Simulation summary

Calculations on triclinic Hg11LiSe6Te6 (P1, #1) (distant pair) with r²SCAN yield a shortest Li–Li distance of 7.941 Å.

With HSE12s, we obtain for tetragonal Sn4SbAs2 (I-42m, #121) an electronic density of states near the Fermi level (within about 0.2 eV) of 0.292 states/eV per atom.

Calculations on orthorhombic NbTi5(010) surface (Amm2, #38) (9.8 Å slab) with r²SCAN+D3(BJ)-ATM (remark: doubtful: it includes the strain energy of another functional's geometry) yield a γ_surf of 2.22 J m-2.

With GGA-PBEsol, we obtain for a neutral Mg interstitial in MgZn2S3 (P63mc) (36-atom cell, from the pure elements) a defect formation energy of 1.91 eV.

Calculations on orthorhombic Al6CoRh2Ru3(001) surface (Immm, #71) (18.8 Å slab) with r²SCAN yield an electronic density of states near the Fermi level (within about 0.2 eV) of 0.334 states/eV per atom.

Calculations on hexagonal Al3Co2W3 (P-62m, #189) with r²SCAN yield an electronic density of states near the Fermi level (within about 0.4 eV) of 0.692 states/eV per atom.

Calculations on copper on the palladium site (site 1 of 4) in tetragonal BiAl2Pd9 (P4/mmm, #123) (on 1 of 36 sublattice sites) with r²SCAN yield a substitutional energy of 0.57 eV.

With GGA-PBEsol, we obtain for orthorhombic GaInSSe (Pmn21, #31) a frequency of the lowest Γ-point optical mode (negative values denote imaginary frequencies) of 44.03 cm⁻¹.

Calculations on Ir3RhCo4Al8 (P4/mmm) with GGA-PBEsol yield a magnetic moment per atom of 0.04 Bohr magnetons per atom.

Calculations on the (010) surface of Au3In2Bi (Cmcm) (7.7 Å film) with LDA (remark: doubtful: it includes the strain energy of another functional's geometry) yield a γ_surf of 0.93 J m-2.

With HISS, we obtain for Ca substituting for Mg in Mg2Pt6B (Fm-3m) (1 in 8) an electronic density of states near the Fermi level (within about 0.4 eV) of 0.341 states/eV per atom.

Calculations on arsenic on the selenium site (site 2 of 4) in hexagonal Mo3NbSe8 (P-6m2, #187) (on 1 of 24 sublattice sites) with r²SCAN+D3(BJ) yield a substitutional energy of 1.56 eV.

Calculations on a (11-20) thin film of Al5NiCo2Ru2 (thickness ≈ 8 Å, indices referred to the ordered cell, Ga substituted for the outermost Al) with HISS yield an electronic density of states near the Fermi level (within about 0.2 eV) of 0.315 states/eV per atom.

Calculations on zinc on the indium site (6-fold site) in tetragonal In3S4 (I41/amd, #141) (on 1 of 12 sublattice sites) with r²SCAN yield an electronic density of states near the Fermi level (within about 0.4 eV) of 0.277 states/eV per atom.

With HSE06+D3(BJ), we obtain for Mo2NbVSe8 (Pmm2) a magnetic moment per atom of 0.14 Bohr magnetons per atom.

With MS-B86bl, we obtain for the (11-20) surface of InAu2Sb (P-6m2) (6.5 Å film) (remark: doubtful: it includes the strain energy of another functional's geometry) a γ_surf of 0.64 J m-2.

With GGA-PBEsol, we obtain for trigonal AlGa7P4As4 (P3m1, #156) a calculated maximum bandgap in the neighbourhood of the Fermi energy of 0.834 eV and a calculated electronic gap between occupied and empty levels of 0.834 eV.

Calculations on cadmium on the zirconium site in tetragonal zirconium oxide (on 1 of 16 sublattice sites) with GGA-PBEsol yield a net spin magnetisation per cell of 2 μ_B and a maximum site-projected spin moment of 0.186 μ_B.

Calculations on rhombohedral BiAg6AsO8 (R3, #146) with GGA-PBEsol (remark: doubtful: it relaxed to a cell whose proportions differ from the given one's by over 8%) yield an average volume per atom of 14.1 Å3/atom.

With HSE, we obtain for triclinic Mo9WGe4Si2 (P1, #1) an electronic density of states near the Fermi level (within about 0.4 eV) of 0.463 states/eV per atom.

Calculations on rhombohedral AlCu2Ca(11-20) surface (R3m, #160) (4.2 Å slab) with HSE12s yield a calculated VBM–CBM gap of 0.00 eV.

Calculations on cadmium on the molybdenum site in tetragonal MoTaN (P4/nmm, #129) (on 1 of 8 sublattice sites) with HSE yield an electronic density of states near the Fermi level (within about 0.4 eV) of 0.283 states/eV per atom.

Calculations on trigonal Nb2Na2Se3S(11-20) surface (P3m1, #156) (8.7 Å slab) with HSE yield a calculated VBM–CBM gap of 0.87 eV.

Calculations on monoclinic B5As3Sb2(100) surface (C2, #5) (3.9 Å slab) with GGA-PBEsol yield a calculated VBM–CBM gap of 0.00 eV.

Calculations on rhombohedral MoGd6O12 (R-3, #148) with r²SCAN yield a maximum site-projected spin moment of 6.745 μ_B.

Calculations on gold on the copper site (next to 8 Al and 4 Pt) in tetragonal Al3Cu2Pt3 (P4mm, #99) (on 1 of 8 sublattice sites) with r²SCAN yield an electronic density of states near the Fermi level (within about 0.4 eV) of 0.343 states/eV per atom.

Calculations on a sheet of Pd2Se3 (Cmcm) (3 layers) with HSE06+D3 yield a calculated VBM–CBM gap of 1.16 eV.

Calculations on hexagonal SnCuY3SeS6 (P63, #173) (distant pair) with r²SCAN yield an E_int of the pair (< 0 for attraction) of -0.048 eV.

Calculations on a neutral interstitial oxygen atom in trigonal Mo2STe3 (P3m1, #156) (supercell size: 36 atoms) with r²SCAN (remark: doubtful) yield a net spin magnetisation per cell of 0.176 μ_B and a maximum site-projected spin moment of 0.031 μ_B.

Calculations on orthorhombic PtNi3Co2Cr2 (Fmmm, #69) with PET-OMat-S (machine-learned potential) yield an average volume per atom of 11.7 Å3/atom.

Calculations on a neutral scandium vacancy in rhombohedral IrSc3O6 (R-3, #148) (supercell size: 40 atoms) with HSE yield a calculated maximum bandgap in the neighbourhood of the Fermi energy of 1.746 eV, a calculated electronic gap between occupied and empty levels of 1.240 eV, a net spin magnetisation per cell of 1 μ_B and a maximum site-projected spin moment of 0.561 μ_B.

Calculations on iridium on the platinum site in orthorhombic BiInPt2Ti2 (Fdd2, #43) (on 1 of 8 sublattice sites) with r²SCAN0 yield a calculated electronic gap between occupied and empty levels of 0.000 eV.